First-principles data

* titanium diboride [P6/mmm], Ge on the B site (GeB): r2SCAN Bader charge of Ge -0.78 e, magnetic moment of Ge 0 μB, relaxation volume 11.6 Å³, shortest Ge-B distance 1.94 Å, shortest Ge-Ti distance 2.46 Å
* germanium, interstitial Ni atom (Ni(i)), at the measured lattice, charge 0, atom: Ge with 1 Ni at 2.40 Å and 4 Ge at 2.44 to 2.51 Å, 2.4 Å from the defect: r2SCAN Bader charge of Ge (ground state) -0.03 e, change in the Bader charge of Ge (from the perfect crystal) -0.03 e